DFT results

Li2RhH3 in Immm by r²SCAN -> magnetic moment 0.00 μ_B/atom
B1 O3 Pr1 in Pnma by HSE (remark: 4f moments left out) -> magnetic moment 0.00 μ_B/atom
BeSiS3 in C222 by r2SCAN+rVV10 -> magnetic moment 0.00 μ_B/atom
rhombohedral Al4C3 in R-3m by r²SCAN -> magnetic moment 0.00 μ_B/atom
Ga1 N3 in C2/c by HSE -> magnetic moment 0.00 μ_B/atom
Al3 Ge2 Re1 Ru2 in P4mm by r²SCAN -> magnetic moment 0.00 μ_B/atom
B6 Be1 O16 Ti3 in R3m by r2SCAN+U -> magnetic moment 0.00 μ_B/atom
Ni5HfO4(BO3)2 in Pnma by r2SCAN+U -> magnetic moment 0.00 μ_B/atom
Hg1 In2 Te4 in P2$_{1}$2$_{1}$2$_{1}$ by r2SCAN+rVV10 -> magnetic moment 0.00 μ_B/atom
Ca1 In1 Na1 Pb1 Se4 in C2/c by r²SCAN -> magnetic moment 0.00 μ_B/atom
Al6 Ba4 O16 W1 in I$\bar{4}$m2 by r²SCAN -> magnetic moment 0.00 μ_B/atom
SrGa2S4 in Fddd by HSE -> magnetic moment 0.00 μ_B/atom